## the gas-phase reaction CrCp2 + NH3 → CrCp(NH2) + CpH
transition-state theory on ωB97M(2)//PBE0-D3(BJ) results
remark: not checked against measurements; a ground state's spin is unsure; the products need a change of spin; the barrier from the reactants' complex may be much higher
log10 of the effective first-order rate constant in s⁻¹ for 100 Pa of coreactant at 200 °C: -18.5
log10 of the effective first-order rate constant in s⁻¹ for 100 Pa of coreactant at 300 °C: -14.9
log10 of the effective first-order rate constant in s⁻¹ for 100 Pa of coreactant at 400 °C: -12.3